Simulation summary

Formula	Theory	Electron barrier from the bottom layer into the top layer [eV]
2D heterostructure CdI₂/Bi₂Te₂S	r2SCAN+rVV10 with HSE06 band edges	1.455